r²SCAN+U gives murdochite-type Ni6MnO8 [Fm-3m] an E_f of -1.37 eV/atom.
r²SCAN+rVV10 gives tetragonal Fe2CoIr [P4/mmm, No. 123] a ρ of 11.99 g/cm3, a signed distance to the hull of all other phases (positive above) of 29 meV atom⁻¹, a cohesive energy per atom of 5.78 eV/atom and a DOS(EF) of 0.72 per eV per atom.
r2SCAN gives Tl2CeCl6 [Fm-3m] a ρ of 4.64 g/cm3 and a cohesive energy per atom of 3.56 eV/atom.
r2SCAN predicts that orthorhombic GdPdAs [Pnma, No. 62] has an E_f of -1.26 eV/atom.
r²SCAN+U gives rhombohedral InF3 [R-3c, No. 167] an E_f of -2.82 eV/atom. Experimentally, InF3 (R-3c) has a formation enthalpy of -1189 kJ/mol.
r2SCAN gives tetragonal ScNpF8 [P422, No. 89] (remark: the magnetic order is undecided) a net magnetic moment μ of 0.20 μB/atom.
r2SCAN gives cubic Ti2RuOs [Fm-3m, No. 225] a calculated energy gap of 0.00 eV.
PBE0 gives MgBeF4 [I41/amd] an E_f of -3.50 eV/atom.
r2SCAN gives tetragonal UCo2BeSi [P4/nmm, No. 129] (remark: the magnetic order is undecided) a net magnetic moment μ of 0.08 μB/atom.
r2SCAN gives hexagonal SrAuSi [P-6m2, No. 187] a V/N of 24.5 Å^3/atom.
AFQMC on cohesion (with the RPA's size correction) gives trigonal CdAs2O6 [P-31m, No. 162] an auxiliary-field QMC cohesive energy E_coh of 4.11 eV/atom and a relative correlation contribution to the cohesive energy of 56 %.
r2SCAN predicts that monoclinic CuReO4 [Cc, No. 9] has a net magnetic moment μ of 0.00 μB/atom.
r2SCAN gives tetragonal SrVN2 [P4/nmm, No. 129] (without spin polarization) an E_f of -1.20 eV/atom.
r²SCAN+U gives cubic Ba2MoReO6 [Fm-3m, No. 225] a highest magnetic moment on any atom of 1.56 μ_B, a net magnetization of 0.09 T and an absolute value of the spin polarization at EF of 100 %.
r²SCAN+U predicts that monoclinic V3As4O15 [Cm, No. 8] has a ρ of 3.97 g/cm3 and a signed distance to the hull of all other phases (positive above) of 46 meV atom⁻¹.
r²SCAN+rVV10 gives monoclinic Ni3UO6 [C2/m, No. 12] a net magnetic moment μ of 0.00 μB/atom.